reaction Ru(chd)* + O* → Ru* + cyclo[CH(O)CH2CH2CHCHCH]* on Ru(10-15), chd: 1,3-cyclohexadiene by harmonic transition-state theory on r²SCAN+rVV10//rev-vdW-DF2 (remark: the same calculation in rev-vdW-DF2 missed its lab check on barriers; the barrier may be too low, as DFT didn't follow the whole path; the barrier may be far too high, as the path may not begin at the reactant's lowest pose; only an estimate, as no saddle converged) => log10 of the forward rate constant in s⁻¹ (200 °C, per site at unit coverages) -8.8, log10 of the forward rate constant in s⁻¹ (300 °C, per site at unit coverages) -4.9, log10 of the forward rate constant in s⁻¹ (400 °C, per site at unit coverages) -2.2, log10 of the backward rate constant in s⁻¹ (300 °C, per site at unit coverages) 9.0
reaction Mo((CH3)3CN)2(N(CH3)2)2* → Mo((CH3)3CN)(N(CH3)2)2* + (CH3)3CN* on Mo(110) precovered with 9.1 O per nm², slab area 1.75 × 10⁻¹⁴ cm² per cell by harmonic transition-state theory on rev-vdW-DF2 (remark: this method missed its lab check on clean surfaces' barriers; the layer rearranges into a higher form than its reference, and a lower one may exist) => log10 of the forward rate constant in s⁻¹ (200 °C) 8.7, log10 of the forward rate constant in s⁻¹ (300 °C) 9.5, log10 of the forward rate constant in s⁻¹ (400 °C) 10.1
H2* → 2 H* on CH2CHCH2-precovered Ir(111) (1.9 CH2CHCH2/nm²), slab area 1.03 × 10⁻¹⁴ cm² per cell by harmonic transition-state theory on optB88-vdW//rev-vdW-DF2 (remark: the same calculation in rev-vdW-DF2 missed its lab check on clean surfaces' barriers; the saddle is mainly another motion than the bond's breaking) => log10 of the forward rate constant in s⁻¹ (200 °C) 10.2, log10 of the forward rate constant in s⁻¹ (300 °C) 10.5, log10 of the forward rate constant in s⁻¹ (400 °C) 10.7, log10 of the backward rate constant in s⁻¹ (300 °C, per site at unit coverages) 6.0, log10 of the reaction probability per collision from the gas (300 °C, if the layer doesn't block it) -1.7
the reaction CCCHO* + O* → CCCO* + OH* on Rh(211) by harmonic transition-state theory on RPBE//rev-vdW-DF2 => log10 of the forward rate constant in s⁻¹ (200 °C, per site at unit coverages) 0.4, log10 of the forward rate constant in s⁻¹ (300 °C, per site at unit coverages) 2.6, log10 of the forward rate constant in s⁻¹ (400 °C, per site at unit coverages) 4.1, log10 of the backward rate constant in s⁻¹ (300 °C, per site at unit coverages) -5.0
the reaction Al(C2H5)(Cp)* → Al(C2H5)* + (Cp)* on Al/Ir-terminated IrAl(110) by harmonic transition-state theory on rev-vdW-DF2 (remark: this method missed its lab check on barriers; the barrier may be too low, as DFT didn't follow the whole path) => log10 of the forward rate constant in s⁻¹ (200 °C) 0.2, log10 of the forward rate constant in s⁻¹ (300 °C) 2.5, log10 of the forward rate constant in s⁻¹ (400 °C) 4.1, log10 of the backward rate constant in s⁻¹ (300 °C, per site at unit coverages) 2.9